Calculated properties

| compound | functional | shortest C–Al bond length between adsorbate and surface [Å] | shortest N–Al bond length between adsorbate and surface [Å] | C–C bond length in the adsorbate [Å] | maximum C-N bond length within the adsorbate [Å] |
|---|---|---|---|---|---|
| CH3CH(CH3)NCHCH3/Ni2Al3(10-11) (Al-terminated) | rev-vdW-DF2 | 2.10 | 1.99 | 1.53 | 1.51 |